Simulation summary

According to r2SCAN+rVV10, gallium tin sulfide (GaSn3S7) [P-1] (no spin) has a theoretical smallest valence-to-conduction band separation at the same k-point of 0.74 eV.
At the r2SCAN+rVV10 level, molybdenum manganese arsenide (MoMn3As3) [C2/m] shows a volume of 16.6 A^3/atom.
At the r2SCAN+rVV10 level, the (111) facet of manganese niobium silicide (Mn2NbSi) [Fm-3m] shows a specific surface energy of 2.30 J m⁻².
According to r2SCAN+rVV10, copper tin oxide (Cu4SnO4) [Immm] has a net magnetization of 0.00 μB/atom.
At the r2SCAN level, MgB12H10 [Imma] shows a bulk modulus of 18 GPa.
At the HSE06 level, cesium tin telluride (Cs4SnTe4) [P-43m] shows a theoretical smallest valence-to-conduction band separation at the same k-point of 2.21 eV.
According to r2SCAN+U, Tl2NiGeO5 [P21/m] has a decomposition energy ΔE_d (compound minus competing phases) of 62 meV per atom.
At the r2SCAN+U level, MnRhZrO5 [Pbam] shows a net magnetization of 0.50 μB/atom.
At the r2SCAN level, scandium nickel indium silicide (Sc4Ni2In3Si) [Pmm2] shows a ΔE_f of -0.58 eV atom⁻¹.
According to HSE06, cesium nickel oxide (Cs2NiO3) [Cmcm] has a ΔE_f of -1.04 eV atom⁻¹.
At the G0W0 with the Bethe-Salpeter equation (from r2SCAN) level, body-centered tetragonal niobium dioxide [I41/a] (remark: estimated for the indirect exciton, with the direct one at 1.13 eV) shows a theoretical E_g^opt (G0W0+BSE) of 0.99 eV. When it is measured, the band gap is 0.88 eV.
At the r2SCAN level, dinickel boride (Ni2B) [Fm-3m] shows a ΔE_f of -0.25 eV atom⁻¹. Measurements on Ni2B (tetragonal, I4/mcm) find a formation enthalpy of -63.8 kJ/mol, or -0.22 eV/atom (298 K).
According to r2SCAN+rVV10, ZrSnSiO6 [Cm] has a ΔE_f of -2.83 eV atom⁻¹.
According to r2SCAN, niobium copper boride (Nb2Cu2B) [P-1] has a net magnetization of 0.00 μB/atom.
At the r2SCAN level, gallium rhodium fluoride (GaRhF6) [C2/m] shows a volume of 13.7 A^3/atom.
According to r2SCAN+DMFT at 600 K with a fixed double counting, paramagnetic, the Li-Mn-In compound LiMn2In [Fm-3m] (double counting: fixed, bands: r2scan, kelvin: 600) has a gap in the paramagnetic DMFT spectral function of 0.0 eV, a largest dynamically screened local magnetic moment along a single axis in the paramagnetic phase (DMFT) of 3.68 Bohr magnetons and a largest unscreened (instantaneous) local moment along one axis within DMFT of 3.79 Bohr magnetons.
At the r2SCAN level, thorium manganese silicide (Th2Mn3Si) [R-3m] shows a volume of 19.7 A^3/atom.
According to r2SCAN+rVV10, NiAlAsSe [P-3m1] has a density of 5.36 g/cm3, a decomposition energy ΔE_d (compound minus competing phases) of 137 meV per atom, a cohesive energy per atom of 4.12 eV atom⁻¹ and a D(E_F) of 0.26 per eV per atom.
According to r2SCAN+rVV10, indium bismuth selenide (In5BiSe) [P21/m] has a volume of 28.9 A^3/atom.
According to r2SCAN, Ca2MgZnAs2Cl2 [P3m1] has a shear elastic modulus of 13 GPa and an elastic modulus (E) of 33 GPa.
According to r2SCAN+rVV10, lithium mercury gallium sulfide (LiHg2GaS4) [I-4] has a net magnetization of 0.00 μB/atom.
At the r2SCAN+U level, NaVF5 [C2/c] shows a net magnetization of 0.00 μB/atom.
At the r2SCAN+DMFT at 600 K with a fixed double counting level, the Co-Al compound CoAl4 [Cmmm] shows a magnetic-ion contribution to the states at the poorer edge of the DMFT gap (0 if there is no gap or a wide band sets it) of 0.00 %.
At the r2SCAN level, silver(I,III) oxide (AgO) [C2/m] shows a density of 7.72 g/cm3, a cohesive energy per atom of 2.99 eV atom⁻¹ and a D(E_F) of 0.203 per eV per atom. Experimentally, AgO (P21/c) has a density of 7.44 g/cm³ (298 K).
At the r2SCAN level, the Y-Co-Cu compound Y6Co13Cu5 [Amm2] (remark: the magnetic order is undecided) shows a largest atom-resolved magnetic moment of 1.69 Bohr magnetons, a saturation magnetization of 0.52 T, an abs(P(E_F)) of 30 % and a ferromagnetic stabilization energy relative to the lowest competing magnetic order of 3 meV per magnetic atom.
According to the learned potential PET-MAD, at its own relaxed structure and not DFT's, IrAsS5 [Pc] has a MLIP-relaxed volume of 21.50 A^3/atom, a ML-potential energy of formation for structures optimised with the same potential of -0.147 eV atom⁻¹ and a machine-learned force field energy above the hull of competing phases at MLFF-optimised geometries of 152 meV per atom.
At the r2SCANh level, K2Cu3O4 [C2/m] shows a theoretical energy gap of 2.01 eV.
At the r2SCAN+rVV10 level, the (10-14) facet of strontium cadmium indium antimonide (SrCdInSb2) [R-3m] shows a vacuum work function of 3.69 eV.
According to r2SCAN+U, indium vanadium oxide (InV3O8) [C2/c] has a shear elastic modulus of 51 GPa and an elastic modulus (E) of 130 GPa.
At the r2SCAN+U level, the spinel Mn ferrite (310) surface shows a specific surface energy of 1.44 J m⁻².
At the HSE06+D3 level, C28H26O4N8S14 [P-1] shows a net magnetization of 0.00 μB/atom.
According to r2SCAN, manganese nickel aluminum boride (Mn4Ni9Al3B2) [R-3m] has a net magnetization of 0.00 μB/atom.